Simulation summary

We ran HSE06+D4 on Rb3Cs3Cl3IBr2 (Cmm2, orthorhombic) (remark: doubtful: it includes the strain energy of another functional's geometry) and found that its mixing energy relative to CsRbClBr and CsRbClI in the P4mm structure is 4.384 meV per atom.